Computed values

crystal & space group & theory & DMC correction to the cohesive energy [eV per atom] \\
\hline
B6P & R-3m & diffusion Monte Carlo on cohesion (with LDA's fixed nodes, against r2SCAN) & -0.15 \\
Cs3SbS4 & Pnma & diffusion Monte Carlo on cohesion (with LDA's fixed nodes, against r2SCAN+rVV10) & -0.07 \\
rhombohedral NaZr2(AsO4)3 & No. 167 & diffusion Monte Carlo on cohesion (with LDA's fixed nodes, against r2SCAN) & -0.23 \\
β-TeO3 & - & diffusion Monte Carlo on cohesion (with LDA's fixed nodes, against r2SCAN+rVV10) & -0.52 \\
orthorhombic CaZrO3 & Pnma & diffusion Monte Carlo on cohesion (with LDA's fixed nodes, against r2SCAN) & 0.03 \\
rhombohedral Al4C3 & No. 166 & diffusion Monte Carlo on cohesion (with LDA's fixed nodes, against r2SCAN+rVV10) & -0.16 \\
orthorhombic LiSrSb & No. 62 & diffusion Monte Carlo on cohesion (with LDA's fixed nodes, against r2SCAN+rVV10) & -0.14 \\
tetragonal Be3As2 & No. 137 & diffusion Monte Carlo on cohesion (with LDA's fixed nodes, against r2SCAN+rVV10) & -0.42 \\
trigonal Mg3As2 & - & diffusion Monte Carlo on cohesion (with LDA's fixed nodes, against r2SCAN) & -0.11 \\
trigonal SbTeCl & No. 156 & diffusion Monte Carlo on cohesion (with LDA's fixed nodes, against r2SCAN+rVV10) & -0.19 \\
tetragonal CsBr3 & No. 140 & diffusion Monte Carlo on cohesion (with LDA's fixed nodes, against r2SCAN+rVV10) & -0.14 \\
orthorhombic BeSiN2 & Pna21 & diffusion Monte Carlo on cohesion (with LDA's fixed nodes, against r2SCAN) & -0.04 \\
quartz-type BAsO4 & - & diffusion Monte Carlo on cohesion (with LDA's fixed nodes, against r2SCAN) & 0.03 \\
Nowotny–Juza LiZnN & - & diffusion Monte Carlo on cohesion (with LDA's fixed nodes, against r2SCAN) & 0.06 \\
cubic Rb3Sb & No. 225 & diffusion Monte Carlo on cohesion (with LDA's fixed nodes, against r2SCAN+rVV10) & -0.08 \\
triclinic (ClOF3)2(Cl2) & No. 2 & diffusion Monte Carlo on cohesion (with LDA's fixed nodes, against r2SCAN+rVV10) & -0.31 \\
Ruddlesden-Popper Ba2ZrO4 & I4/mmm & diffusion Monte Carlo on cohesion (with LDA's fixed nodes, against r2SCAN) & -0.07 \\
high-temperature cubic KClO4 & - & diffusion Monte Carlo on cohesion (with LDA's fixed nodes, against r2SCAN) & -0.18 \\
orthorhombic Rb2MgH4 & No. 62 & diffusion Monte Carlo on cohesion (with LDA's fixed nodes, against r2SCAN) & 0.01 \\
anti-Ruddlesden-Popper Ca4Sb2O & - & diffusion Monte Carlo on cohesion (with LDA's fixed nodes, against r2SCAN+rVV10) & -0.38 \\
calcite CaCO3 & - & diffusion Monte Carlo on cohesion (with LDA's fixed nodes, against r2SCAN) & -0.10 \\
rosiaite-type CaSb2O6 & - & diffusion Monte Carlo on cohesion (with LDA's fixed nodes, against r2SCAN+rVV10) & -0.09 \\
orthorhombic Ba2H2O & No. 62 & diffusion Monte Carlo on cohesion (with LDA's fixed nodes, against r2SCAN+rVV10) & -0.22 \\
Mg3SbN & Pm-3m & diffusion Monte Carlo on cohesion (with LDA's fixed nodes, against r2SCAN+rVV10) & -0.29 \\